Calculated properties

With r2SCAN+rVV10, we obtain for PdTh2Te6 [C2/m] a density of 7.62 g/cm³, an energy above competing phases of 116 meV/atom, a cohesive energy of 4.53 eV/atom and a states at Fermi level of 0.41 per eV per atom.
Experiment gives Cu2SiSe3 (Cc) a density of 5.15 g/cm³ (β, monoclinic). With r²SCAN, we obtain for Cu2SiSe3 [Cc, no. 9] a density of 5.25 g/cm³, an energy above competing phases of 19 meV/atom and a cohesive energy of 3.69 eV/atom.
With r²SCAN, we obtain for TlC2O2 [C2/m, no. 12] a density of 5.49 g/cm³ and a cohesive energy of 5.24 eV/atom.
In experiments on ThGeTe (tetragonal), the density is 8.97 g/cm³ (powder, X-ray density). With r2SCAN+rVV10, we obtain for ThGeTe [P4/nmm, no. 129] a density of 8.79 g/cm³, an energy above competing phases of 37 meV/atom, a cohesive energy of 5.42 eV/atom and a states at Fermi level of 0.18 per eV per atom.
Calculations on CaBiI [P4/nmm] with r2SCAN+rVV10 yield a density of 6.44 g/cm³, an energy above competing phases of 24 meV/atom, a cohesive energy of 3.28 eV/atom and a states at Fermi level of 0.16 per eV per atom.
With r²SCAN, we obtain for the thorium ruthenium silicide ThRuSi3 [I4mm, no. 107] a density of 7.83 g/cm³, an energy above competing phases of -28 meV/atom, a cohesive energy of 5.99 eV/atom and a states at Fermi level of 0.33 per eV per atom.
Calculations on the cadmium zinc chloride CdZnCl4 [I-4, no. 82] with r2SCAN+D4 yield a density of 3.29 g/cm³ and an energy above competing phases of 52 meV/atom.
With r2SCAN+rVV10, we obtain for PbZn11P4I12 [Pm, no. 6] a density of 5.00 g/cm³, an energy above competing phases of 39 meV/atom and a cohesive energy of 2.40 eV/atom.
With r²SCAN, we obtain for the actinium scandium sulfide AcScS3 [Pnma, no. 62] a density of 5.35 g/cm³ and a cohesive energy of 5.68 eV/atom.
Calculations on the calcium lead gold oxide CaPb2AuO6 [Cmmm, no. 65] with r²SCAN yield a density of 8.43 g/cm³, an energy above competing phases of 21 meV/atom, a cohesive energy of 4.14 eV/atom and a states at Fermi level of 0.14 per eV per atom.
Calculations on BaThSb2Se2 [Pm] with GGA-PBEsol yield a density of 7.43 g/cm³ and a states at Fermi level of 0.04 per eV per atom.
Experimentally, InSe (R3m) has a density of 5.53 g/cm³ (rhombohedral). Calculations on γ-InSe [R3m] with r2SCAN+rVV10 yield a density of 5.47 g/cm³, an energy above competing phases of -42 meV/atom and a cohesive energy of 3.33 eV/atom.
Calculations on the uranium aluminum carbide UAl3C3 [P6_3/mmc, no. 194] with r²SCAN yield a density of 6.72 g/cm³, an energy above competing phases of -50 meV/atom, a cohesive energy of 5.91 eV/atom and a states at Fermi level of 0.18 per eV per atom.
With r²SCAN, we obtain for C15 TiFe2 [Fd-3m, no. 227] a density of 6.66 g/cm³, an energy above competing phases of -64 meV/atom, a cohesive energy of 4.89 eV/atom and a states at Fermi level of 0.70 per eV per atom.
With r2SCAN+rVV10, we obtain for Hg2AsF3 [R-3m, no. 166] a density of 6.54 g/cm³, an energy above competing phases of 134 meV/atom and a cohesive energy of 2.60 eV/atom.
Measurements on TaSe2 (P63/mmc) find a density of 8.66 g/cm³ (2H). With r2SCAN+rVV10, we obtain for 2H-tantalum diselenide a density of 8.43 g/cm³.